DFT results

When rhombohedral InBi2Te4 [R-3m] is calculated with r²SCAN+D4, the volume is 33.5 Å³ per atom.
We ran PBEsol on Nb3MoCo2Cu2 [P4mm] and found that its volume is 14.0 Å³ per atom.